{"formula": "amorphous form of Ga₂O₃", "case": "O atom (bonded to 3 Ga; 3.38 Å from the defect) at interstitial H (charge +1; as a hydroxyl; nearest metals Ga at 2.3 Å, Ga at 2.3 Å, Ga at 2.8 Å, Ga at 2.8 Å and Ga at 3.2 Å)", "xc": "r2SCAN", "remark": "not checked against measurements; a learned potential made the glass; without the cell's charged background, about 0.2 eV higher per unit of positive charge; with the core hole its sign may differ", "initial-state O 1s binding-energy shift (relative to its element's mean in the defect-free film) [eV]": 0.41, "initial-state O 1s binding-energy shift (relative to the same atom without the defect) [eV]": 0.10}
{"formula": "low-density a-InGaZnO₄ (ρ = 5.53 g/cm³)", "case": "O atom (bonded to 1 In, 1 Ga and 1 Zn; 3.52 Å from the defect) at interstitial H (charge +1; as a hydroxyl; nearest metals Zn at 2.5 Å, Zn at 2.5 Å, In at 2.8 Å, Zn at 3.4 Å and In at 3.5 Å)", "xc": "r2SCAN", "remark": "not checked against measurements; a learned potential made the glass; without the cell's charged background, about 0.2 eV higher per unit of positive charge; with the core hole its sign may differ", "initial-state O 1s binding-energy shift (relative to its element's mean in the defect-free film) [eV]": -0.10, "initial-state O 1s binding-energy shift (relative to the same atom without the defect) [eV]": 0.12}
{"formula": "amorphous In-Ga-O with In:Ga = 1:1", "case": "O atom (bonded to 2 In and 1 Ga; to 2 In and 2 Ga without the defect; 3.87 Å from the defect) at an O vacancy holding two H (charge +2; as one H on metal and a hydroxyl; the missing O was bonded to 2 In and 1 Ga; nearest metals Ga at 1.9 Å, In at 2.3 Å, In at 2.3 Å, Ga at 3.6 Å and In at 3.7 Å)", "xc": "r2SCAN", "remark": "not checked against measurements; a learned potential made the glass; without the cell's charged background, about 0.2 eV higher per unit of positive charge; with the core hole its sign may differ", "initial-state O 1s binding-energy shift (relative to its element's mean in the defect-free film) [eV]": 0.02, "initial-state O 1s binding-energy shift (relative to the same atom without the defect) [eV]": -0.02}
{"formula": "amorphous indium gallium zinc oxide with an atomic ratio of In:Ga:Zn = 1:3:2", "case": "O atom (bonded to 3 Ga; 3.29 Å from the defect) at an O vacancy holding one H (charge -1; as H on metal; the missing O was bonded to 1 In, 1 Ga and 2 Zn; nearest metals Zn at 1.4 Å, Ga at 1.6 Å, Zn at 2.3 Å, In at 2.4 Å and Ga at 3.4 Å)", "xc": "r2SCAN", "remark": "not checked against measurements; a learned potential made the glass; it may ionize in a larger cell; metals trap two of the electrons, and in HSE06 such forms are almost never as stable as charge +1; without the cell's charged background, about 0.2 eV higher per unit of positive charge; with the core hole its sign may differ", "initial-state O 1s binding-energy shift (relative to its element's mean in the defect-free film) [eV]": -0.40, "initial-state O 1s binding-energy shift (relative to the same atom without the defect) [eV]": -0.07}
{"formula": "amorphous indium gallium zinc oxide with an atomic ratio of In:Ga:Zn = 2:3:1", "case": "O atom (bonded to 1 In, 1 Ga and 1 Zn; 3.79 Å from the defect) at an O vacancy holding one H (charge -1; as H on metal; the missing O was bonded to 2 In, 1 Ga and 1 Zn; nearest metals In at 1.5 Å, In at 1.8 Å, In at 2.6 Å, In at 2.8 Å and Ga at 3.4 Å)", "xc": "r2SCAN", "remark": "not checked against measurements; a learned potential made the glass; metals trap two of the electrons, and in HSE06 such forms are almost never as stable as charge +1; without the cell's charged background, about 0.2 eV higher per unit of positive charge; with the core hole its sign may differ", "initial-state O 1s binding-energy shift (relative to its element's mean in the defect-free film) [eV]": -0.98, "initial-state O 1s binding-energy shift (relative to the same atom without the defect) [eV]": 0.05}
{"formula": "amorphous indium gallium zinc oxide with an atomic ratio of In:Ga:Zn = 3:1:2", "case": "O atom (bonded to 1 In and 2 Ga; 2.86 Å from the defect) at an O vacancy holding two H (charge +2; as one H on metal and a hydroxyl; the missing O was bonded to 2 In, 1 Ga and 1 Zn; nearest metals In at 2.0 Å, In at 2.2 Å, Ga at 2.2 Å, Zn at 2.9 Å and Ga at 3.4 Å)", "xc": "r2SCAN", "remark": "not checked against measurements; a learned potential made the glass; without the cell's charged background, about 0.2 eV higher per unit of positive charge; with the core hole its sign may differ", "initial-state O 1s binding-energy shift (relative to its element's mean in the defect-free film) [eV]": 0.47, "initial-state O 1s binding-energy shift (relative to the same atom without the defect) [eV]": 0.18}
{"formula": "amorphous form of In₂O₃", "case": "O atom (of a hydroxyl; neighbours In at 2.14 Å (which has 6 O), In at 2.17 Å (6 O), In at 2.20 Å (5 O); H at 1.044 Å; 1.04 Å from the defect) at interstitial H (charge +1; as a hydroxyl; nearest metals In at 2.5 Å, In at 2.6 Å, In at 2.7 Å, In at 2.7 Å and In at 2.7 Å)", "xc": "r2SCAN", "remark": "not checked against measurements; a learned potential made the glass; without the cell's charged background, about 0.2 eV higher per unit of positive charge; with the core hole its sign may differ", "initial-state O 1s binding-energy shift (relative to its element's mean in the defect-free film) [eV]": 0.42, "initial-state O 1s binding-energy shift (relative to the same atom without the defect) [eV]": 0.39}
{"formula": "amorphous In-Zn-O with In:Zn = 5:1", "case": "O atom (bonded to 4 In; 3.53 Å from the defect) at an O vacancy holding one H (charge +1; as H on metal; the missing O was bonded to 3 In; nearest metals In at 2.1 Å, In at 2.3 Å, In at 2.5 Å, In at 3.1 Å and In at 3.2 Å)", "xc": "r2SCAN", "remark": "not checked against measurements; a learned potential made the glass; without the cell's charged background, about 0.2 eV higher per unit of positive charge; with the core hole its sign may differ", "initial-state O 1s binding-energy shift (relative to its element's mean in the defect-free film) [eV]": 0.59, "initial-state O 1s binding-energy shift (relative to the same atom without the defect) [eV]": -0.05}
{"formula": "amorphous Ga-Zn-O with Ga:Zn = 5:1", "case": "O atom (bonded to 3 Ga; 3.54 Å from the defect) at an O vacancy holding one H (charge +1; as H on metal; the missing O was bonded to 3 Ga; nearest metals Ga at 1.8 Å, Ga at 2.2 Å, Ga at 2.4 Å, Ga at 3.3 Å and Ga at 3.5 Å)", "xc": "r2SCAN", "remark": "not checked against measurements; a learned potential made the glass; without the cell's charged background, about 0.2 eV higher per unit of positive charge; with the core hole its sign may differ", "initial-state O 1s binding-energy shift (relative to its element's mean in the defect-free film) [eV]": 0.40, "initial-state O 1s binding-energy shift (relative to the same atom without the defect) [eV]": 0.04}
{"formula": "amorphous In-Zn oxide (In:Zn = 1:3)", "case": "O atom (bonded to 1 In and 3 Zn; 3.01 Å from the defect) at an O vacancy (charge 0; the missing O was bonded to 2 In and 1 Zn; nearest metals Zn at 1.6 Å, In at 1.9 Å, In at 2.3 Å, Zn at 2.7 Å and Zn at 3.1 Å)", "xc": "r2SCAN", "remark": "not checked against measurements; a learned potential made the glass; it may ionize in a larger cell; with the core hole its sign may differ", "initial-state O 1s binding-energy shift (relative to its element's mean in the defect-free film) [eV]": 0.52, "initial-state O 1s binding-energy shift (relative to the same atom without the defect) [eV]": 0.22}
{"formula": "amorphous indium gallium zinc oxide with an atomic ratio of In:Ga:Zn = 1:1:4", "case": "O atom (bonded to 1 Ga and 2 Zn; 2.94 Å from the defect) at an O vacancy (charge 0; the missing O was bonded to 2 Ga and 1 Zn; nearest metals Ga at 1.4 Å, Ga at 1.6 Å, Zn at 1.7 Å, Ga at 3.1 Å and Ga at 3.5 Å)", "xc": "r2SCAN", "remark": "not checked against measurements; a learned potential made the glass; with the core hole its sign may differ", "initial-state O 1s binding-energy shift (relative to its element's mean in the defect-free film) [eV]": -0.41, "initial-state O 1s binding-energy shift (relative to the same atom without the defect) [eV]": -0.07}
{"formula": "amorphous indium gallium zinc oxide with an atomic ratio of In:Ga:Zn = 4:1:1", "case": "O atom (bonded to 3 In and 1 Zn; 2.49 Å from the defect) at an O vacancy holding one H (charge -1; as H on metal; the missing O was bonded to 1 In and 2 Ga; nearest metals Zn at 1.7 Å, In at 1.8 Å, In at 2.3 Å, In at 2.4 Å and Ga at 3.5 Å)", "xc": "r2SCAN", "remark": "not checked against measurements; a learned potential made the glass; metals trap two of the electrons, and in HSE06 such forms are almost never as stable as charge +1; without the cell's charged background, about 0.2 eV higher per unit of positive charge; with the core hole its sign may differ", "initial-state O 1s binding-energy shift (relative to its element's mean in the defect-free film) [eV]": 0.36, "initial-state O 1s binding-energy shift (relative to the same atom without the defect) [eV]": 0.26}
{"formula": "amorphous Ga-Zn oxide (Ga:Zn = 1:2)", "case": "O atom (bonded to 2 Ga and 2 Zn; 2.80 Å from the defect) at interstitial H (charge +1; as a hydroxyl; nearest metals Zn at 2.3 Å, Ga at 2.4 Å, Ga at 2.8 Å, Zn at 3.0 Å and Zn at 3.1 Å)", "xc": "r2SCAN", "remark": "not checked against measurements; a learned potential made the glass; includes a lasting rearrangement of the glass; without the cell's charged background, about 0.2 eV higher per unit of positive charge; with the core hole its sign may differ", "initial-state O 1s binding-energy shift (relative to its element's mean in the defect-free film) [eV]": 0.68, "initial-state O 1s binding-energy shift (relative to the same atom without the defect) [eV]": 0.04}
{"formula": "amorphous indium gallium zinc oxide with an atomic ratio of In:Ga:Zn = 5:1:6", "case": "O atom (bonded to 1 In, 1 Ga and 1 Zn; 3.28 Å from the defect) at an O vacancy holding one H (charge +1; as H on metal; the missing O was bonded to 2 In and 2 Zn; nearest metals Zn at 2.0 Å, In at 2.2 Å, Zn at 2.2 Å, In at 2.3 Å and Ga at 3.7 Å)", "xc": "r2SCAN", "remark": "not checked against measurements; a learned potential made the glass; without the cell's charged background, about 0.2 eV higher per unit of positive charge; with the core hole its sign may differ", "initial-state O 1s binding-energy shift (relative to its element's mean in the defect-free film) [eV]": -0.36, "initial-state O 1s binding-energy shift (relative to the same atom without the defect) [eV]": 0.20}
{"formula": "amorphous indium gallium zinc oxide with an atomic ratio of In:Ga:Zn = 4:2:3", "case": "O atom (bonded to 1 In and 3 Zn; 3.25 Å from the defect) at interstitial H (charge -1; as a hydroxyl; nearest metals Zn at 2.4 Å, Ga at 2.5 Å, Zn at 3.0 Å, In at 3.2 Å and Ga at 3.3 Å)", "xc": "r2SCAN", "remark": "not checked against measurements; a learned potential made the glass; it may ionize in a larger cell; metals trap two of the electrons, and in HSE06 such forms are almost never as stable as charge +1; includes a lasting rearrangement of the glass; without the cell's charged background, about 0.2 eV higher per unit of positive charge; with the core hole its sign may differ", "initial-state O 1s binding-energy shift (relative to its element's mean in the defect-free film) [eV]": -0.36, "initial-state O 1s binding-energy shift (relative to the same atom without the defect) [eV]": -0.50}
{"formula": "amorphous In-Zn-O with In:Zn = 1:1", "case": "O atom (bonded to 2 In and 2 Zn; 3.34 Å from the defect) at interstitial H (charge -1; as H on metal; nearest metals Zn at 1.6 Å, Zn at 1.8 Å, In at 2.6 Å, In at 2.8 Å and Zn at 3.2 Å)", "xc": "r2SCAN", "remark": "not checked against measurements; a learned potential made the glass; usually not the lowest form at this charge; includes a lasting rearrangement of the glass; without the cell's charged background, about 0.2 eV higher per unit of positive charge; with the core hole its sign may differ", "initial-state O 1s binding-energy shift (relative to its element's mean in the defect-free film) [eV]": 0.00, "initial-state O 1s binding-energy shift (relative to the same atom without the defect) [eV]": 0.07}